Computed values

## dissociative attachment of a free electron to ZrHF₂ (gas phase, products ZrHF⁻ and F)
r²SCAN-D4//ωB97X-D3(BJ) results
remark: not checked against measurements
thermochemical reaction threshold ΔE(0 K): 6.14 eV

## the gas-phase dissociative electron attachment e⁻ + Cr(acac)3 → Cr(acac)2⁻ + acac, acac: acetylacetonato
PBE0-D3(BJ)//ωB97X-D3(BJ) results
remark: not checked against measurements
thermochemical reaction threshold ΔE(0 K): 2.94 eV

## gas-phase ion-pair formation e⁻ + Mo(NCMe) → Mo⁻ + MeCN⁺ + e⁻, NCMe: acetonitrile
B2GP-PLYP-D3(BJ)//ωB97X-D3(BJ) results
remark: not checked against measurements
thermochemical reaction threshold ΔE(0 K): 12.22 eV

## formation of the SiH₃⁺ fragment ion via e⁻ + Se(SiH₃) → Se + SiH₃⁺ + 2e⁻ in the gas phase
ωB97M-V//ωB97X-D3(BJ) results
remark: not checked against measurements
thermochemical reaction threshold ΔE(0 K): 11.16 eV

## the gas-phase ion-pair formation e⁻ + GeF4(NHMe2) → GeF4⁻ + HNMe2⁺ + e⁻
PBE0-D3(BJ)//ωB97X-D3(BJ) results
remark: not checked against measurements
thermochemical reaction threshold ΔE(0 K): 7.50 eV

## dissociation of an isolated AsH₂(OH) molecule into AsH(OH) and H⁻ upon capture of a free electron
B2GP-PLYP-D3(BJ)//ωB97X-D3(BJ) results
remark: not checked against measurements
thermochemical reaction threshold ΔE(0 K): 2.33 eV

## gas-phase dissociative electron attachment e⁻ + n-C3F7I → n-C3F7 + I⁻, parent molecule: heptafluoro-1-iodopropane
PBE0-D3(BJ)//ωB97X-D3(BJ) results
remark: not checked against measurements
thermochemical reaction threshold ΔE(0 K): -0.87 eV

## ion-pair dissociation of gaseous Pb(OH) into Pb⁺ and OH⁻ by electron impact
B2GP-PLYP-D3(BJ)//ωB97X-D3(BJ) results
remark: not checked against measurements
thermochemical reaction threshold ΔE(0 K): 8.07 eV

## gas-phase dissociative attachment (e + CHF₂CH₂ → CH₂⁻ + CHF₂), parent molecule: 2,2-difluoroethyl radical
r²SCAN-D4//ωB97X-D3(BJ) results
remark: not checked against measurements
thermochemical reaction threshold ΔE(0 K): 3.63 eV

## gas-phase electron-impact dissociative ionization MoOFCl + e⁻ → O⁺ + MoFCl + 2e⁻
B2GP-PLYP-D3(BJ)//ωB97X-D3(BJ) results
remark: not checked against measurements
thermochemical reaction threshold ΔE(0 K): 20.58 eV

## gas-phase ion-pair formation e⁻ + Sc(OMe)2 → Sc(OMe)⁺ + OCH3⁻ + e⁻
r²SCAN-D4//ωB97X-D3(BJ) results
remark: not checked against measurements
thermochemical reaction threshold ΔE(0 K): 9.12 eV

## dissociative attachment of a free electron to WHF (gas phase, products WF⁻ and H)
B2GP-PLYP-D3(BJ)//ωB97X-D3(BJ) results
remark: not checked against measurements
thermochemical reaction threshold ΔE(0 K): 1.83 eV